{"formula": "Zr₃TiSn₄O₁₂", "sg": "R3m", "xc": "HSE", "theoretical band gap with SOC [eV]": 3.47, "theoretical density [g cm⁻³]": 5.82, "decomposition energy (negative if stable) [meV atom⁻¹]": 152}